Si monomer on bare GaAs(110) by r2SCAN+rVV10 (remark: the adatom is metastable, as it's lower once it enters or rearranges the surface) => minimum adatom–As distance in the ground-state adsorption geometry 2.47 angstrom, zad − z_top(clean) at the lowest-energy site 0.78 angstrom, net atomic charge from Bader analysis at the most stable site 0.17 e, magnitude of the adatom's Hirshfeld magnetic moment (spin only) at the lowest-energy site 0.00 μ_B